Formula  System  Theory  Remark  Result
hydrogenated amorphous silicon carbide (a-SiC:H, 42 at.% H, Si40C44H60 cell)  reaction Si-CH3 + HCl → Si-Cl + CH4 of one molecule with one Si-CH3 bond, at one 1.89 Å bond picked for a low product, with the attacked Si bonded to 4 C, and the leaving C to 3 H and 1 Si at angles of 104°, 109° and 122° to the bond  transition-state theory on r²SCAN+rVV10  not checked against measurements; the glass is a bond-switching model; the highest of 2 saddles; no tunnelling or back reaction  common logarithm of the preexponential factor A in s⁻¹ (T = 25 °C, zero-point contribution included) 13.0; log10 of the rate constant in s⁻¹ from the pre-reaction complex at 400 °C 0.1; reaction rate per bond at 400 °C in equilibrium with a gas reservoir at 1 bar (log10 of the value in s⁻¹) -4.4; common logarithm of the preexponential factor A in s⁻¹ (T = 400 °C, zero-point contribution included) 12.5; log10 of the rate constant in s⁻¹ from the pre-reaction complex at 900 °C 5.2; reaction rate per bond at 900 °C in equilibrium with a gas reservoir at 1 bar (log10 of the value in s⁻¹) -0.1
organosilica glass (SiCOH) with Si:CH3 = 3:2 (model composition Si27C18O45H54)  reaction Si-O + HBr → Si-Br + H-O of one molecule with one Si-O bond, representative scissile bond of 1.61 Å, attacked Si center 4-fold coordinated by O, departing O 2-fold by Si with a bond angle of 145°  transition-state theory on r²SCAN+rVV10  not checked against measurements; the glass is a bond-switching model; rough, as the saddle's unstable mode wasn't resolved; no tunnelling or back reaction  common logarithm of the preexponential factor A in s⁻¹ (T = 25 °C, zero-point contribution included) 10.3; log10 of the rate constant in s⁻¹ from the pre-reaction complex at 400 °C -1.6; reaction rate per bond at 400 °C in equilibrium with a gas reservoir at 1 bar (log10 of the value in s⁻¹) -5.7; common logarithm of the preexponential factor A in s⁻¹ (T = 400 °C, zero-point contribution included) 11.0; log10 of the rate constant in s⁻¹ from the pre-reaction complex at 900 °C 4.0; reaction rate per bond at 900 °C in equilibrium with a gas reservoir at 1 bar (log10 of the value in s⁻¹) -1.1
amorphous-phase Si2N2O  reaction Si-N + NH3 → Si-NH2 + H-N of one molecule with one Si-N bond, scission of a representative 1.72 Å bond, with 4 N around the attacked silicon and 3 Si around the leaving nitrogen, whose other bonds lie 118° and 128° from it  transition-state theory on r²SCAN+rVV10  not checked against measurements; a learned potential made the glass; the attacked bond doesn't fully break; no tunnelling or back reaction  common logarithm of the preexponential factor A in s⁻¹ (T = 25 °C, zero-point contribution included) 15.4; log10 of the rate constant in s⁻¹ from the pre-reaction complex at 400 °C -0.7; reaction rate per bond at 400 °C in equilibrium with a gas reservoir at 1 bar (log10 of the value in s⁻¹) -15.7; common logarithm of the preexponential factor A in s⁻¹ (T = 400 °C, zero-point contribution included) 14.1; log10 of the rate constant in s⁻¹ from the pre-reaction complex at 900 °C 5.2; reaction rate per bond at 900 °C in equilibrium with a gas reservoir at 1 bar (log10 of the value in s⁻¹) -6.9
amorphous SiBCN containing 8 atomic percent hydrogen (modeled as Si28B24N54C8H10)  reaction B-C + H2O → B-OH + H-C of one molecule with one B-C bond, for one typical 1.61 Å bond joining the target B (neighbors: 2 N, 1 C) to the leaving C (neighbors: 1 B, 3 Si, angles to this bond 102°, 110° and 132°)  transition-state theory on r²SCAN+rVV10  not checked against measurements; the glass is a bond-switching model; other bonds change too; a higher saddle may lie on the way; no tunnelling or back reaction  common logarithm of the preexponential factor A in s⁻¹ (T = 25 °C, zero-point contribution included) 12.8; common logarithm of the preexponential factor A in s⁻¹ (T = 400 °C, zero-point contribution included) 11.9; common logarithm of the preexponential factor A in s⁻¹ (T = 900 °C, zero-point contribution included) 11.5
amorphous-phase Na2Si2O5  reaction Si-O + H2O → Si-OH + H-O of one molecule with one Si-O bond, one typical site, d(Si–O) = 1.56 Å, ∠Si–O–X = 112°, 113° and 144° to this bond, attacked Si coordination 4 O, leaving O coordination 1 Si + 3 Na  transition-state theory on r²SCAN+rVV10  not checked against measurements; a learned potential made the glass; other bonds change too; includes the molecule's move from another atom, where it may react more easily; the attacked bond doesn't fully break; no tunnelling or back reaction  common logarithm of the preexponential factor A in s⁻¹ (T = 25 °C, zero-point contribution included) 14.1; common logarithm of the preexponential factor A in s⁻¹ (T = 400 °C, zero-point contribution included) 13.4; common logarithm of the preexponential factor A in s⁻¹ (T = 900 °C, zero-point contribution included) 13.2
Si28B6P4O75 glass (a borophosphosilicate with Si, B and P in the atomic proportions 14:3:2)  reaction P-O + NH3 → P-NH2 + H-O of one molecule with one P-O bond, one site selected for low TS energy, d(P–O) = 1.56 Å, ∠P–O–B = 110°, attacked P with 4 O neighbors, leaving O with 1 B and 1 P  transition-state theory on r²SCAN+rVV10  not checked against measurements; the glass is a bond-switching model; other bonds change too; the highest of 2 saddles; no tunnelling or back reaction  common logarithm of the preexponential factor A in s⁻¹ (T = 25 °C, zero-point contribution included) 15.6; log10 of the rate constant in s⁻¹ from the pre-reaction complex at 400 °C 5.1; common logarithm of the preexponential factor A in s⁻¹ (T = 400 °C, zero-point contribution included) 14.3; log10 of the rate constant in s⁻¹ from the pre-reaction complex at 900 °C 8.7; common logarithm of the preexponential factor A in s⁻¹ (T = 900 °C, zero-point contribution included) 14.0
Si36N22C28H54 model of a-SiCN:H at 39 at% H  reaction Si-C + CH3OH → Si-OCH3 + H-C of one molecule with one Si-C bond, site selected as typical, Si–C distance 1.87 Å, first shell of 1 N and 3 C for the attacked Si, 2 H and 2 Si for the leaving C, Si–C–neighbor angles 105°, 113°, 117°  transition-state theory on r²SCAN+rVV10  not checked against measurements; the glass is a bond-switching model; no tunnelling or back reaction  common logarithm of the preexponential factor A in s⁻¹ (T = 25 °C, zero-point contribution included) 12.5; log10 of the rate constant in s⁻¹ from the pre-reaction complex at 400 °C -10.2; reaction rate per bond at 400 °C in equilibrium with a gas reservoir at 1 bar (log10 of the value in s⁻¹) -13.8; common logarithm of the preexponential factor A in s⁻¹ (T = 400 °C, zero-point contribution included) 11.3; log10 of the rate constant in s⁻¹ from the pre-reaction complex at 900 °C -1.4; reaction rate per bond at 900 °C in equilibrium with a gas reservoir at 1 bar (log10 of the value in s⁻¹) -6.2
amorphous fluorinated silicon oxide (SiOF) with 7 at.% fluorine (simulation cell Si36F8O68)  reaction Si-O + HCl → Si-Cl + H-O of one molecule with one Si-O bond, at one 1.59 Å bond picked as typical, with the attacked Si bonded to 1 F and 3 O, and the leaving O to 2 Si at an angle of 153° to the bond  transition-state theory on r²SCAN+rVV10  not checked against measurements; the glass is a bond-switching model; rough, as the saddle's unstable mode wasn't resolved; the attacked bond doesn't fully break; no tunnelling or back reaction  common logarithm of the preexponential factor A in s⁻¹ (T = 900 °C, zero-point contribution included) 11.5
amorphous-phase GeS2  reaction S-S + HF → S-F + H-S of one molecule with one S-S bond, at one 2.05 Å bond picked for a low transition state and as typical, with the attacked S bonded to 1 S and 1 Ge, and the leaving S to 1 S and 1 Ge at an angle of 100° to the bond  transition-state theory on r²SCAN+rVV10  not checked against measurements; a learned potential made the glass; other bonds change too; the highest of 2 saddles; a higher saddle may lie on the way; no tunnelling or back reaction  common logarithm of the preexponential factor A in s⁻¹ (T = 900 °C, zero-point contribution included) 12.3
amorphous Si52N56H16 (a model of Si-rich SiN:H at 13 at.% H concentration)  reaction Si-N + NH3 → Si-NH2 + H-N of one molecule with one Si-N bond, attack on Si with 3 N and 1 Si neighbours at one 1.78 Å bond chosen for a low-lying transition state, the departing N joined to 3 Si at 103° and 113° to the bond  transition-state theory on r²SCAN+rVV10  not checked against measurements; the glass is a bond-switching model; no tunnelling or back reaction  common logarithm of the preexponential factor A in s⁻¹ (T = 900 °C, zero-point contribution included) 13.8
Si46N32C26H28 model of a-SiCN:H at 21 at% H  reaction Si-C + HF → Si-F + H-C of one molecule with one Si-C bond, single typical site, bond length 1.88 Å, first shell of target Si: 4 C, of leaving C: 1 H and 3 Si, angles to the bond at C: 92°, 113°, 137°  transition-state theory on r²SCAN+rVV10  not checked against measurements; the glass is a bond-switching model; the highest of 2 saddles; no tunnelling or back reaction  common logarithm of the preexponential factor A in s⁻¹ (T = 25 °C, zero-point contribution included) 13.3; common logarithm of the preexponential factor A in s⁻¹ (T = 400 °C, zero-point contribution included) 12.8; common logarithm of the preexponential factor A in s⁻¹ (T = 900 °C, zero-point contribution included) 12.6
OSG (SiCOH) with one methyl group per three Si atoms (modeled as Si30C10O55H30)  reaction Si-CH3 + NH3 → Si-NH2 + CH4 of one molecule with one Si-CH3 bond, a single 1.84 Å bond, picked for its low TS energy, between the attacked Si (bound to 3 O, 1 C) and the leaving C (bound to 3 H, 1 Si, angles to the bond 107°, 113°, 114°)  transition-state theory on r²SCAN+rVV10  not checked against measurements; the glass is a bond-switching model; no tunnelling or back reaction  common logarithm of the preexponential factor A in s⁻¹ (T = 900 °C, zero-point contribution included) 12.7
P-doped amorphous SiO2 (PSG) with eight Si atoms for every P atom (simulation cell Si32P4O74)  reaction P-O + NH3 → P-NH2 + H-O of one molecule with one P-O bond, for one 1.58 Å P–O bond chosen for its low-energy transition state, attacked P coordinated by 4 O, leaving O by 2 P, P–O–P angle 132°  transition-state theory on r²SCAN+rVV10  not checked against measurements; the glass is a bond-switching model; other bonds change too; includes the molecule's move from another atom, where it may react more easily; rough, as the saddle's unstable mode wasn't resolved; no tunnelling or back reaction  common logarithm of the preexponential factor A in s⁻¹ (T = 25 °C, zero-point contribution included) 13.5; log10 of the rate constant in s⁻¹ from the pre-reaction complex at 400 °C -1.9; common logarithm of the preexponential factor A in s⁻¹ (T = 400 °C, zero-point contribution included) 13.3; log10 of the rate constant in s⁻¹ from the pre-reaction complex at 900 °C 4.5; common logarithm of the preexponential factor A in s⁻¹ (T = 900 °C, zero-point contribution included) 13.2
Si42C10O64 model of amorphous silicon oxycarbide containing 9 at.% carbon and no hydrogen  reaction Si-O + HCl → Si-Cl + H-O of one molecule with one Si-O bond, one bond selected for low ETS, r = 1.65 Å, θ(Si–O–Si) = 92°, nearest neighbors of attacked Si: 3 O and 1 C, of leaving O: 2 Si  transition-state theory on r²SCAN+rVV10  not checked against measurements; the glass is a bond-switching model; the highest of 2 saddles; no tunnelling or back reaction  common logarithm of the preexponential factor A in s⁻¹ (T = 25 °C, zero-point contribution included) 13.4; log10 of the rate constant in s⁻¹ from the pre-reaction complex at 400 °C 7.9; reaction rate per bond at 400 °C in equilibrium with a gas reservoir at 1 bar (log10 of the value in s⁻¹) 5.0; common logarithm of the preexponential factor A in s⁻¹ (T = 400 °C, zero-point contribution included) 12.9; log10 of the rate constant in s⁻¹ from the pre-reaction complex at 900 °C 9.9; reaction rate per bond at 900 °C in equilibrium with a gas reservoir at 1 bar (log10 of the value in s⁻¹) 5.5
borosilicate glass with four B to 15 Si (modelled as Si30B8O72)  reaction Si-O + H2O → Si-OH + H-O of one molecule with one Si-O bond, at one 1.62 Å bond picked for a low transition state, with the attacked Si bonded to 4 O, and the leaving O to 2 Si at an angle of 149° to the bond  transition-state theory on r²SCAN+rVV10  not checked against measurements; the glass is a bond-switching model; no tunnelling or back reaction  common logarithm of the preexponential factor A in s⁻¹ (T = 900 °C, zero-point contribution included) 12.4
amorphous-phase Zr2Al2O7  reaction Zr-O + H2O → Zr-OH + H-O of one molecule with one Zr-O bond, single typical site, bond length 2.28 Å, first shell of target Zr: 8 O, of leaving O: 2 Al and 2 Zr, angles to the bond at O: 99°, 102°, 135°  transition-state theory on r²SCAN+rVV10  not checked against measurements; a learned potential made the glass; other bonds change too; the highest of 2 saddles; rough, as the saddle's unstable mode wasn't resolved; the attacked bond doesn't fully break; a higher saddle may lie on the way; no tunnelling or back reaction  common logarithm of the preexponential factor A in s⁻¹ (T = 25 °C, zero-point contribution included) 12.6; common logarithm of the preexponential factor A in s⁻¹ (T = 400 °C, zero-point contribution included) 12.7; common logarithm of the preexponential factor A in s⁻¹ (T = 900 °C, zero-point contribution included) 12.8
organosilicate glass (SiCOH) with 25% of its bridges as Si-CH2-Si (Si32C16O48H32 model)  reaction Si-O + HF → Si-F + H-O of one molecule with one Si-O bond, one bond selected for low ETS, r = 1.62 Å, θ(Si–O–Si) = 127°, nearest neighbors of attacked Si: 3 O and 1 C, of leaving O: 2 Si  transition-state theory on r²SCAN+rVV10  not checked against measurements; the glass is a bond-switching model; the attacked bond doesn't fully break; no tunnelling or back reaction  common logarithm of the preexponential factor A in s⁻¹ (T = 900 °C, zero-point contribution included) 12.2
amorphous-phase SiO2  reaction Si-O + HF → Si-F + H-O of one molecule with one Si-O bond, for one 1.62 Å Si–O bond chosen for its low-energy transition state, attacked Si coordinated by 4 O, leaving O by 2 Si, Si–O–Si angle 128°  transition-state theory on r²SCAN+rVV10  not checked against measurements; a learned potential made the glass; the highest of 2 saddles; no tunnelling or back reaction  common logarithm of the preexponential factor A in s⁻¹ (T = 900 °C, zero-point contribution included) 12.0
a-SiO2 (1 OH per 6 Si, Si36O75H6 supercell)  reaction Si-OH + H2O → Si-OH + H2O of one molecule with one Si-OH bond, at a representative 1.62 Å Si–O bond, with the attacked Si coordinated by 4 O, and the leaving O by 1 H and 1 Si at 118° to that bond  transition-state theory on r²SCAN+rVV10  not checked against measurements; the glass is a bond-switching model; the highest of 2 saddles; no tunnelling or back reaction  common logarithm of the preexponential factor A in s⁻¹ (T = 900 °C, zero-point contribution included) 12.8
amorphous-phase Hf2Si2O5N2  reaction Si-N + H2O → Si-OH + H-N of one molecule with one Si-N bond, attack on Si bonded to 3 O and 1 N, at one 1.69 Å bond chosen for a low-energy TS, the leaving N linked to 1 Si and 3 Hf with angles of 95°, 97° and 138° to that bond  transition-state theory on r²SCAN+rVV10  not checked against measurements; a learned potential made the glass; other bonds change too; includes the molecule's move from another atom, where it may react more easily; the attacked bond doesn't fully break; no tunnelling or back reaction  common logarithm of the preexponential factor A in s⁻¹ (T = 25 °C, zero-point contribution included) 14.7; common logarithm of the preexponential factor A in s⁻¹ (T = 400 °C, zero-point contribution included) 13.6; common logarithm of the preexponential factor A in s⁻¹ (T = 900 °C, zero-point contribution included) 13.2
Si44N62H26 model of a-SiN:H with 20% hydrogen content  reaction Si-N + H2S → Si-SH + H-N of one molecule with one Si-N bond, at one 1.79 Å bond picked for a low transition state, for a low product and as typical, with the attacked Si bonded to 1 H and 3 N, and the leaving N to 1 H and 2 Si at angles of 109° and 136° to the bond  transition-state theory on r²SCAN+rVV10  not checked against measurements; the glass is a bond-switching model; no tunnelling or back reaction  common logarithm of the preexponential factor A in s⁻¹ (T = 25 °C, zero-point contribution included) 13.7; log10 of the rate constant in s⁻¹ from the pre-reaction complex at 400 °C 11.8; common logarithm of the preexponential factor A in s⁻¹ (T = 400 °C, zero-point contribution included) 13.1; log10 of the rate constant in s⁻¹ from the pre-reaction complex at 900 °C 12.2; common logarithm of the preexponential factor A in s⁻¹ (T = 900 °C, zero-point contribution included) 13.0
amorphous SiOCN with 11% H (modelled as Si40O40N18C10H14)  reaction Si-N + H2 → Si-H + H-N of one molecule with one Si-N bond, at one 1.75 Å bond picked for a low product, with the attacked Si bonded to 2 O and 2 N, and the leaving N to 3 Si at angles of 125° and 126° to the bond  transition-state theory on r²SCAN+rVV10  not checked against measurements; the glass is a bond-switching model; no tunnelling or back reaction  common logarithm of the preexponential factor A in s⁻¹ (T = 900 °C, zero-point contribution included) 9.0